Computed values

Ni2AlGe (Fm-3m) by GGA-PBE -> wavenumber of the lowest-lying optical phonon at the Brillouin zone centre (negative if imaginary) 126.1 1/cm
ordered Hf0.5Zr0.5N (C2/m), [010] axis strained uniaxially by -2.4% by CHGNet 0.3.0 (machine-learned potential) -> strain energy 2.643 meV per atom, uniaxial stress (tension positive) -3.022 GPa